## As<sub>4</sub>Ca<sub>3</sub>Cu<sub>2</sub>Mn<sub>2</sub> (#164), Zn at the As position (3-fold site), 1 in 12
DFT-PBEsol results
electronic density of states near the Fermi level (within about 0.4 eV): 0.388 states/eV per atom
spin polarization P close to the Fermi level: -1.72 %
maximum spin magnetic moment on a single atom: 3.452 Bohr magnetons

## Ge<sub>4</sub>SeSn<sub>3</sub>Te<sub>6</sub> (#8), neutral Se-on-Te antisite (site 6 of 6), 42-atom cell, from the pure elements
DFT-r2SCAN results
remark: doubtful
formation energy E<sub>f</sub>: -0.18 eV

## Pd<sub>2</sub>Se<sub>3</sub> (010) surface (#60), 6.5 Å film
DFT-r2SCAN results
calculated energy band gap: 0.00 eV

## C<sub>5</sub>Mo<sub>2</sub>Si<sub>3</sub> (#8)
HISS results
electronic density of states near the Fermi level (within about 0.4 eV): 0.147 states/eV per atom

## LaPt3Sn (P2), Al substituting for Sn, 1 in 6
DFT-r2SCAN results
substitution energy E<sub>sub</sub>: -0.77 eV

## GeSi<sub>7</sub>Sn<sub>4</sub> (#8), neutral Sn vacancy defect (site 4 of 4), 36-atom cell
DFT (LDA) results
electronic density of states near the Fermi level (within about 0.4 eV): 0.133 states/eV per atom

## Rh3Sn4 (P-1)
DFT-PBEsol results
electronic density of states near the Fermi level (within about 0.4 eV): 0.535 states/eV per atom

## O<sub>4</sub>TaV (#13), neutral vanadium vacancy defect, 24-atom cell, from the pure elements
DFT-HSE06 results
remark: doubtful: it includes the strain energy of another functional's geometry
formation energy E<sub>f</sub>: 7.02 eV